Computed values

Task: estimate the r2SCAN+rVV10 result for AlMeCl2 adsorbed on Ir(111), with a quarter layer of O in fcc hollows (2×2) (coverage 0.98 per nm², reacted: split into AlCl2 (on Ir and O) and CH3 (on O), 1 Al-C bond opened) (remark: not checked against measurements; counts from the monomer, though the vapour can be largely dimers; other products may be lower).
Answer: energy of reactive adsorption from the gas phase, negative for exothermic adsorption -3.23 eV

Q: What does r2SCAN+rVV10 give for Br2 adsorbed on bare NiAl(110) (coverage 1.08 per nm², reacted: split into 2 × Br (on Al and Ni), 1 Br-Br bond opened) (remark: this method missed its lab check)?
A: The energy of reactive adsorption from the gas phase, negative for exothermic adsorption is -3.89 eV.

Q: What does rev-vdW-DF2//r2SCAN+rVV10 give for SiMe3(NHSiMe3) adsorbed on bare AlN(10-10) (coverage 0.59 per nm², reacted: split into Si2C5H16N (on Al and N) and CH3 (on Al), 1 Si-C bond opened) (remark: not checked against measurements; other products may be lower)?
A: The energy of reactive adsorption from the gas phase, negative for exothermic adsorption is -3.36 eV.

Task: estimate the vdW-DF2 result for EtSH adsorbed on bare β-Mo2N(001) (coverage 0.69 per nm², reacted: split into C2H5S (on Mo) and H (on Mo), 1 S-H bond opened) (remark: the same calculation in r2SCAN+rVV10 missed its lab check; the surface is metastable, as it has a lower form; other products may be lower).
Answer: energy of reactive adsorption from the gas phase, negative for exothermic adsorption -1.96 eV

Q: What does RPBE-D3//r2SCAN+rVV10 give for HF adsorbed on bare rutile-phase TiO2(110) (coverage 0.87 per nm², reacted: split into F (on Ti) and H (on O), 1 F-H bond opened) (remark: not checked against measurements; depends on the slab's thickness)?
A: The energy of reactive adsorption from the gas phase, negative for exothermic adsorption is -1.35 eV.

Q: What does ωB97M-V//r2SCAN+rVV10 give for BF3 adsorbed on dried amorphous SiO2, with strained, exposed Si and 1.4 free OH per nm² (coverage 0.69 per nm², reacted: split into BF2 (on O) and F (on Si), 1 B-F bond opened) (remark: the same calculation in r2SCAN+rVV10 missed its lab check; one small patch, and a learned potential made the glass; the surface is metastable, as it has a lower form; other products may be lower)?
A: The energy of reactive adsorption from the gas phase, negative for exothermic adsorption is -3.29 eV.

Q: What does rev-vdW-DF2//r2SCAN+rVV10 give for InMe3 adsorbed on bare Si0.5Ge0.5(100), with buckled dimers (p(2×2)) (coverage 0.82 per nm², reacted: split into InCH3 (on Ge and Si), CH3 (on Ge) and CH3 (on Si), 2 In-C bonds opened) (remark: the same calculation in r2SCAN+rVV10 missed its lab check; one random arrangement of the alloy)?
A: The energy of reactive adsorption from the gas phase, negative for exothermic adsorption is -3.63 eV.

Q: What does HSE06-D3//r2SCAN+rVV10 give for SiHCl3 adsorbed on bare Si(100), with buckled dimers (p(2×2)) (coverage 0.85 per nm², reacted: split into SiHCl2 (on Si) and Cl (on Si), 1 Si-Cl bond opened) (remark: the same calculation in r2SCAN+rVV10 missed its lab check; other products may be lower)?
A: The energy of reactive adsorption from the gas phase, negative for exothermic adsorption is -2.66 eV.

Task: estimate the vdW-DF2 result for SiH2(NHtBu)2 adsorbed on bare CoSi2(111), ending in a Si-Co-Si trilayer (coverage 0.91 per nm², reacted: split into SiC8H21N2 (on Co and Si) and H (on Co and Si), 1 Si-H bond opened) (remark: not checked against measurements; other products may be lower).
Answer: energy of reactive adsorption from the gas phase, negative for exothermic adsorption -1.01 eV

Task: estimate the rev-vdW-DF2//r2SCAN+rVV10 result for WOCl4(ads) on bare α-phase Al2O3(0001) (coverage 0.73 per nm², reacted: split into WOCl2 (on Al and O) and 2 × Cl (on Al), 2 W-Cl bonds opened) (remark: not checked against measurements; other products may be lower).
Answer: energy of reactive adsorption from the gas phase, negative for exothermic adsorption -2.99 eV

Task: estimate the ωB97M-V//r2SCAN+rVV10 result for HF adsorbed on hydroxylated monoclinic HfO2(-111), with 2.3 terminal OH, 2.3 bridging OH and 2.3 H2O per nm² (coverage 0.76 per nm², reacted: split into F (on Hf) and H (on O), 1 F-H bond opened) (remark: not checked against measurements; other products may be lower).
Answer: energy of reactive adsorption from the gas phase, negative for exothermic adsorption -1.74 eV

Q: What does r2SCAN+rVV10 give for BCl3 adsorbed on bare rutile-phase SnO2(110) (coverage 0.78 per nm², reacted: split into BCl2 (on O and Sn) and Cl (on Sn), 1 B-Cl bond opened) (remark: not checked against measurements; depends on the slab's thickness; other products may be lower)?
A: The energy of reactive adsorption from the gas phase, negative for exothermic adsorption is -3.21 eV.

Q: What does rev-vdW-DF2//r2SCAN+rVV10 give for Si2H6 adsorbed on hydroxylated wurtzite ZnO(10-10), with 3.0 terminal OH, 3.0 bridging OH and 3.0 H2O per nm² (coverage 0.75 per nm², reacted: split into SiH3 (on O) and SiOH4 (with OH from the surface, unbound), 1 Si-Si bond opened) (remark: not checked against measurements; electrons probably enter the slab's conduction band, so it's sensitive to the cell and method; other products may be lower)?
A: The energy of reactive adsorption from the gas phase, negative for exothermic adsorption is -0.37 eV.

Task: estimate the HSE06-D3//r2SCAN+rVV10 result for atomic F adsorbed on diamond(100)-(2×1), with one H on each dimer atom (coverage 0.99 per nm², reacted: HF (with H from the surface, unbound)) (remark: not checked against measurements).
Answer: energy of reactive adsorption from the gas phase, negative for exothermic adsorption -1.75 eV and reactive adsorption energy (against half a free F2 molecule) -0.98 eV

Task: estimate the rev-vdW-DF2 result for HCl on TiN(111) with surface NH groups at full coverage in the next nitrogen lattice positions (coverage 1.08 per nm², reacted: split into Cl (unbound) and H (on N), 1 Cl-H bond opened) (remark: not checked against measurements; an idealized termination; other products may be lower).
Answer: energy of reactive adsorption from the gas phase, negative for exothermic adsorption -0.68 eV

Q: What does RPBE-D3//r2SCAN+rVV10 give for dimethylaluminium chloride adsorbed on adsorbate-free GaN(10-10) (coverage 1.01 per nm², reacted: split into AlCH3Cl (on Ga and N) and CH3 (on Ga), 1 Al-C bond opened) (remark: not checked against measurements; counts from the monomer, though the vapour can be largely dimers; other products may be lower)?
A: The energy of reactive adsorption from the gas phase, negative for exothermic adsorption is -3.23 eV.